Simulation summary

We ran r2SCAN on the (010) surface plane of orthorhombic Y3Ru (space group Pnma) (4.5 Å film) (remark: doubtful: it includes the strain energy of another functional's geometry) and found that its surface formation energy is 0.91 J m-2.

We ran PBE on the (010) surface plane of monoclinic barium pernitride (space group C2/c) (6.5 Å film) (remark: doubtful: it includes the strain energy of another functional's geometry) and found that its surface formation energy is 0.54 J m-2.

We ran MACE-MPA-0 (machine-learned potential) on the (100) surface plane of monoclinic titanium orthosilicate (space group C2/m) (8.9 Å film) and found that its surface formation energy is 0.83 J m-2.

When the (001) surface plane of B1 hafnium nitride (11.4 Å film) is calculated with rVV10 (remark: doubtful: it includes the strain energy of another functional's geometry), the surface formation energy is 1.70 J m-2.

We ran EAM (force field) on the (11-20) surface plane of rhombohedral PtAg3Cu4 (space group R3m) (4.1 Å film) and found that its surface formation energy is 1.59 J m-2.

We ran r2SCAN on the (001) surface plane of orthorhombic Au2AgSn (space group Cmcm) (4.9 Å film) (remark: doubtful: it includes the strain energy of another functional's geometry) and found that its surface formation energy is 0.56 J m-2.

When the (11-20) surface of Cd2SeTe (space group P3m1) (4.5 Å film) is calculated with PBE, the surface formation energy is 0.15 J m-2.

When Au (Fm-3m) is measured, the mean surface energy is 1.35 J/m² (solid-vapor interface). When the (111) surface of Au (space group Fm-3m) (7.0 Å film) is calculated with LDA, the surface formation energy is 1.16 J m-2.

When the (11-20) surface plane of 2H delafossite AuAlO2 (7.3 Å film) is calculated with AM05 (remark: doubtful: it includes the strain energy of another functional's geometry), the surface formation energy is 1.57 J m-2.

When the (11-20) surface plane of 211 MAX phase Zr2AlC (8.2 Å film) is calculated with LDA, the surface formation energy is 2.25 J m-2.

We ran LDA on the (100) surface plane of tetragonal ordered In0.75Ga0.25Te (space group I-42m) (8.3 Å film) (remark: doubtful: it includes the strain energy of another functional's geometry) and found that its surface formation energy is 0.26 J m-2.

We ran r2SCAN on the (11-20) surface of CuCrS2 (space group R3m) (5.2 Å film) (remark: doubtful: it includes the strain energy of another functional's geometry) and found that its surface formation energy is 0.81 J m-2.

When the (11-20) surface plane of hexagonal ordered Mg0.75Zn0.25S (space group P-6m2) (8.4 Å film) is calculated with MACE-MPA-0 (machine-learned potential), the surface formation energy is 0.52 J m-2.

When the (10-10) surface plane of rhombohedral nickel monoaluminide (space group R-3m) (4.7 Å film) is calculated with MACE-MPA-0 (machine-learned potential), the surface formation energy is 1.43 J m-2.

We ran PBE on the (001) surface plane of rock-salt zirconium nitride (9.1 Å film) (remark: doubtful: it includes the strain energy of another functional's geometry) and found that its surface formation energy is 1.39 J m-2.

We ran optB88-vdW on the (11-20) surface plane of L11 NiCu (space group R-3m) (4.9 Å film) and found that its surface formation energy is 2.57 J m-2.

When the (11-20) surface plane of trigonal In2GaSb3 (space group P3m1) (4.5 Å film) is calculated with PBEsol, the surface formation energy is 0.39 J m-2.

Experimentally, Ag (Fm-3m) has a mean surface energy of 1.14 J/m². When the (001) surface plane of cubic silver (space group Fm-3m) (4.1 Å film) is calculated with EAM (force field), the surface formation energy is 0.70 J m-2.

When the (11-20) surface plane of rhombohedral GeSiCSn (space group R3m) (5.7 Å film) is calculated with PET-MAD-S 1.6 (machine-learned potential), the surface formation energy is 1.25 J m-2.

When the (100) surface plane of tetragonal Co2ZrSi2 (space group I4/mmm) (7.4 Å film) is calculated with r2SCAN (remark: doubtful: it includes the strain energy of another functional's geometry), the surface formation energy is 2.83 J m-2.

We ran PBE+D4 on the (11-20) surface plane of trigonal BaMg2P2 (space group P-3m1) (6.6 Å film) (remark: doubtful: it includes the strain energy of another functional's geometry) and found that its surface formation energy is 0.91 J m-2.

When the (11-20) surface plane of trigonal ordered LiCl0.5Br0.5 (space group P3m1) (12.0 Å film) is calculated with PET-MAD-S 1.6 (machine-learned potential), the surface formation energy is 0.21 J m-2.

We ran PBEsol on the (100) surface plane of orthorhombic Hf2GaSi (space group Pmn21) (3.7 Å film) and found that its surface formation energy is 2.17 J m-2.

When the (100) surface plane of tetragonal PdNiGe (space group P4/nmm) (7.3 Å film) is calculated with MACE-MPA-0 (machine-learned potential), the surface formation energy is 1.36 J m-2.

When the (001) surface plane of NaCl-type lutetium bismuthide (12.5 Å film) is calculated with LDA (remark: doubtful: it includes the strain energy of another functional's geometry), the surface formation energy is 0.69 J m-2.

We ran LDA on the (100) surface plane of orthorhombic IrNiGe2 (space group Pmn21) (3.6 Å film) (remark: doubtful: it includes the strain energy of another functional's geometry) and found that its surface formation energy is 1.52 J m-2.

When the (11-20) surface of Ga3PAsSb (space group P3m1) (8.1 Å film) is calculated with MACE-MPA-0 (machine-learned potential), the surface formation energy is 0.47 J m-2.

We ran PET-OMat-S (machine-learned potential) on the (100) surface plane of tetragonal Cd2ZnS2Se (space group I-4m2) (6.1 Å film) and found that its surface formation energy is 0.35 J m-2.

When the (100) surface plane of monoclinic Cu2NI (space group C2) (9.3 Å film) is calculated with RPBE, the surface formation energy is 0.10 J m-2.

When the (001) surface plane of orthorhombic MoGeSi (space group Cmcm) (11.6 Å film) is calculated with r2SCAN (remark: doubtful: it includes the strain energy of another functional's geometry), the surface formation energy is 2.02 J m-2.

We ran PBEsol on the (010) surface of La2GaAl2As (space group Imm2) (4.3 Å film) and found that its surface formation energy is 1.05 J m-2.

When the (11-20) surface plane of trigonal ordered CdS0.5Se0.5 (space group P3m1) (6.3 Å film) is calculated with PET-OMat-S (machine-learned potential), the surface formation energy is 0.28 J m-2.